Simulation summary

gaseous Ga(O2CH)2, name: bis(formato)gallium by ωB97M-V//ωB97X-D3(BJ) → energy change of the cation on relaxation from the neutral geometry -1.62 eV, energy of the relaxed, rearranged anion relative to the anion at the neutral geometry -1.06 eV
amorphous Al₂O₃ surface at a coverage of 7.2 OH per nm², surface O atom (bonded to H and Al, and to Si of the adsorbate; donating an H bond to Cl; 0.4 Å below the adsorbate-free surface's top heavy atom) beside reacted Si(nPr)Cl3 (split into C3H7Cl2Si (on O) and Cl (with no bond to the surface)), at a coverage of 0.90/nm² by HSE06 ΔSCF on r2SCAN+rVV10 geometries (remark: its lab check passed, but had no case like this; one small patch, and a learned potential made the glass; the surface is metastable, as it has a lower form; other products may be lower) → binding energy Eb of the oxygen 1s level with respect to the vacuum level of the surface without adsorbates (calibrated to one measured line) 538.07 eV, ΔEB(O 1s) relative to the substrate line 2.08 eV
amorphous SiO2 with 4.1 OH per nm², reaction [C5H13O2Si]* + Mo(CO)6 → [C5H13O2Si]Mo(CO)5* + CO at a full inhibitor layer of trimethoxy(propyl)silane (bound by Si(nPr)(OMe)3 + H* → SiC5H13O2* + CH4O; 2.8 per nm²), 1.45 nm² cell by r2SCAN+rVV10 (remark: one patch of a glass that a learned potential made; the slab has a lower form) → Bader charge on the reacting O atom in the transition state -1.42 e, Bader charge on the reacting Mo atom in the transition state 1.42 e, Bader charge on the reacting C atom in the transition state 1.16 e
antipolar orthorhombic (Pbca) HfO₂ doped with 3.12 cat.% Mg, charge-compensated by oxygen vacancies on 1.56% of the O sites, epitaxially strained to the (111) plane of the polar phase at -3% biaxial strain, in its own lowest-energy orientation, single Hf₃₁MgO₆₃ SQS by LDA (remark: not checked against measurements) → energy difference from the polar Pca2_1 film, E − E_film(Pca2_1) -25.1 meV per formula unit
vacant O site near the amorphous HfO₂/monolayer WSe₂ interface, 3.2 Å into the amorphous HfO2 from interface 1, total charge +1, reaction: H in the O vacancy → the vacancy + H on a nearby anion by HSE06+D3(BJ) (remark: one path at one site in one model; not checked against measurements) → Ea (forward) 2.00 eV, backward barrier 0.12 eV, reaction energy, ΔE 1.88 eV
TaC (space group Fm-3m), F trapped at a vacancy of C, F next to 6 Ta and 12 C, including the vacancy's formation, F taken from HF with release of H2, removed C referred to the pure element by RPBE on rescaled r2SCAN geometries (remark: not checked against measurements) → solution energy without ZPE correction 1.61 eV, solution energy including r2SCAN zero-point energy 1.53 eV
amorphous indium-zinc oxide (1:3 In:Zn), Zn atom (bonded to 2 O and 1 H; to 4 O without the defect; 1.48 Å from the defect) at an O vacancy holding one H (charge -1; as H on metal; the missing O was bonded to 1 In and 3 Zn; nearest metals Zn at 1.5 Å, Zn at 1.8 Å, In at 2.0 Å, Zn at 2.5 Å and Zn at 3.1 Å) by r²SCAN (remark: such values missed their lab check; a learned potential made the glass; it may ionize in a larger cell; metals trap two of the electrons, and in HSE06 such forms are almost never as stable as charge +1) → ⁶⁷Zn quadrupole coupling constant (C_Q) 11.9 MHz, asymmetry parameter of the nuclear quadrupole interaction 0.34
Al/Ir-terminated IrAl(110) with adsorbed cyclo-C(CH₂CH₃)CH₂CH₂CH₂CH by rev-vdW-DF2 → ΔZPE of adsorption -0.01 eV, q_ads (Bader) -0.18 e, adsorption-induced work function change at a coverage of one adsorbate per 1.02 nm² -1.02 eV, highest harmonic wavenumber of the adsorbate 3013 cm^-1
phosphosilicate glass with one P to eight Si (modelled as Si32P4O74), reaction Si-O + HF → Si-F + H-O of one molecule with one Si-O bond, at one 1.62 Å bond picked as typical, with the attacked Si bonded to 4 O, and the leaving O to 2 Si at an angle of 148° to the bond by r2SCAN on r2SCAN+rVV10 geometries (remark: the same calculation in r2SCAN+rVV10 missed its lab check on reaction energies; the glass is a bond-switching model) → overall reaction energy from the free gas molecule and guest-free glass to the product (negative if downhill) 0.25 eV
MgO (magnesium oxide), P substituting for O, charge 0, spin 1/2, about D3d symmetry, nucleus: Mg with 6 O at 2.09 to 2.12 Å, 3.61 Å from the atom with the most spin, mean of 2 alike by PBEsol on HSE06 geometries (remark: the isotropic part lacks core polarization) → isotropic hyperfine constant a(²⁵Mg) 0.46 MHz, axial component b of the ²⁵Mg hyperfine tensor (A∥ = A_iso + 2b) -0.09 MHz
the gas-phase dissociative ionization e⁻ + AlI3 → AlI2⁺ + I + 2 e⁻ by r2SCAN-D4//ωB97X-D3(BJ) (remark: not checked against measurements) → thermochemical reaction threshold ΔE(0 K) 10.54 eV
amorphous hydrogenated silicon carbonitride (a-SiCN:H) containing 39 at.% hydrogen (Si₃₆N₂₂C₂₈H₅₄ model), one Ne atom, energetically preferred site in one glass model, centered 2.72 Å from the nearest atom of the unperturbed network, closest approach Ne–H at 2.73 Å by r2SCAN on r2SCAN+rVV10 geometries (remark: not checked against measurements; the glass is a bond-switching model) → dissolution energy (referenced to the free gas, negative if favorable) -0.05 eV